Calculated properties

- Y4InN5 [Immm, no. 71], (0 1 0) surface plane, 7.3 Å thick: optB88-vdW electron affinity 2.86 eV
- zinc-blende AlP [F-43m, no. 216], (1 1 0) surface plane, 7.7 Å thick: r²SCAN calculated band gap 1.81 eV; vs lab value: bulk AlP (zincblende, F-43m): band gap = 2.45 eV (298 K, indirect)
- Hf3S5Se [P3m1, no. 156], Hf_{i}^0 defect, periodic cell with 36 atoms: LDA (remark: doubtful) net spin moment of the cell 0.004 μB
- In4AsP2Sb [I-42m, no. 121]: PBE (remark: doubtful: it includes the strain energy of another functional's geometry) energy of mixing from In4P3Sb and In4As3Sb in the I-42m structure 7.391 meV/atom